First-principles data

Formula; Space group; Case; Method; Remark; Result
Cu3BaS3; R-3, rhombohedral; -; r2SCAN; -; "lattice constant a 6.704 Å; length of lattice vector c 22.08 Å"
(11-20)-oriented ordered In0.25Al0.75As0.5Sb0.5 surface; R3m, rhombohedral; 6.4 Å film; r2SCAN; -; surface energy γ 0.67 J/m^2
IrGeSe; -; (001) slab, about 14 Å thick (on the ordered crystal's own axes), with S for the outermost Se; HSE06; doubtful: this k-mesh is coarse for a metal; WF 4.74 eV
Cs2MgCl4; I4/mmm; (100) surface, 7.6 Å film; HSE06; -; CBM depth below vacuum 1.42 eV
Cd3Hg2Se5; R3m; (11-20) surface, 8.6 Å film; HSE06; -; CBM depth below vacuum 4.31 eV
AuURbSe3; Cmcm, orthorhombic; -; HSE06; -; net magnetic moment μ 0.33 μ_B/atom
Al2Ta5TiC4; P-3m1, trigonal; -; HSE06; -; formation energy from the elements -0.77 eV per atom
(10-11)-oriented Sn2Mg2Ca2Ba surface; R-3m, rhombohedral; 13.0 Å film; PBEsol; -; "⟨d_NN⟩ 3.114 Å; z_max − z_min of the slab's atomic positions 12.25 Å; shortest nearest-neighbor distance 2.894 Å"
Mg2SnGeN4; Pc; Cu substituting for Mg (site 1 of 2), 25% Cu; PBEsol+D3(BJ); -; "total spin moment m_s of the cell 1 μ_B; largest local magnetic moment (spin contribution) 0.456 μ_B"
MoW2TaGe8; Pm, monoclinic; neutral germanium-site vacancy (site 2 of 8), 24-atom cell, from the pure elements; r2SCAN; doubtful: it includes the strain energy of another functional's geometry; E_form 1.58 eV
(010)-oriented Ni6CoFe3 surface; P21/m, monoclinic; 6.0 Å film; HSE06; -; WF 4.59 eV
RbMgCrF6; P312; Ni substituting for Cr, 1 in 6; mBEEF; doubtful: the moment doesn't fit the electron count, so bands are partly filled on this k-mesh; "total spin moment m_s of the cell 16.66 μ_B; largest local magnetic moment (spin contribution) 2.849 μ_B"
Zn6Pt5Rh; P2/m, monoclinic; -; TM; -; DOS near E_F (about ±0.4 eV) 0.282 states/eV per atom
Ta2WMo2; Fmm2; -; PET-MAD-S 1.6 (machine-learned potential); -; softest optical mode frequency at q = 0 (negative if unstable) 65.93 cm^-1
Ti3Ni2; P4/mmm; -; PBEsol; -; B_0 157 GPa
CaGeO3 wollastonite; P-1; Pt substituting for Ge (site 2 of 3), 1 in 6; r²SCAN0; doubtful; calculated largest energy gap near the Fermi level 2.973 eV
MnTlCl3; Pnma, orthorhombic; -; PBEsol+DMFT; -; "long-time d-shell moment in the paramagnet (maximum over sites) 4.876 μ_B; largest instantaneous d-electron local moment 4.888 μ_B"
ScZrSe; -; (101) film, about 10 Å thick (on the ordered crystal's own axes), with Ge for the outermost Sc; r2SCAN; -; DOS near E_F (about ±0.2 eV) 0.842 states/eV per atom
Mo2TiWTe8; P1, triclinic; -; HSE03; -; DOS near E_F (about ±0.4 eV) 0.369 states/eV per atom
TiInTlF6; Cm, monoclinic; -; r2SCAN; -; V/N 16.4 Å³/atom
V8AlGe2; C2/m; (110) surface, 7.9 Å film; HISS; -; DOS near E_F (about ±0.2 eV) 0.446 states/eV per atom
La3Pt2Ge4; C2/m; (010) surface, 8.7 Å film; HSE06; -; WF 3.71 eV
Ag7Au3; C2/m, monoclinic; -; HSE06; doubtful: it includes the strain energy of another functional's geometry; formation energy from the elements -0.03 eV per atom
Pd7Te; Fm-3m, cubic; neutral palladium-site vacancy (next to 12 Pd), 32-atom cell; SG4; -; DOS near E_F (about ±0.4 eV) 1.207 states/eV per atom
Al3In2Sc2N7; Cm, monoclinic; -; PBEsol; -; electron effective mass 0.86 m0
Al2Si2SO5; Cm, monoclinic; -; PBEsol; -; "average high-frequency dielectric constant 3.941; n_∞ (orientational average) 1.985"
Al4Co; I4/mmm, tetragonal; neutral aluminum-site vacancy (13-fold site), 25-atom cell, Co-rich; PBEsol; -; E_form 1.90 eV
In3ScY2Se6; C2/m, monoclinic; cadmium substituting for indium (site 2 of 2), 1 in 12; PBEsol; doubtful: the moment doesn't fit the electron count, so bands are partly filled on this k-mesh; "total spin moment m_s of the cell 0.746 μ_B; largest local magnetic moment (spin contribution) 0.230 μ_B"
fluorite CaF2; -; -; rSCAN; -; directional harmonic mean hole mass ⟨1/m_h*⟩⁻¹ 2.034 m0
ordered In0.75Ga0.25As0.75Sb0.25; Pmm2, orthorhombic; silicon substituting for arsenic (next to 2 Ga and 2 In), 1 in 12; r2SCAN; -; "lattice constant a 4.292 Å; unit-cell parameter b 8.649 Å; length of lattice vector c 6.111 Å; ⟨d_NN⟩ (dopant site, 4-fold coordination) 2.505 Å; change in cell volume per atom -0.505 %"
L12 AlPt3; -; rhodium substituting for aluminum, 1 in 8; HSE06; -; substitutional energy 4.11 eV
(10-10)-oriented AlCo4W surface; P-3m1, trigonal; 8.0 Å film; WC; -; net magnetic moment μ 0.79 μ_B/atom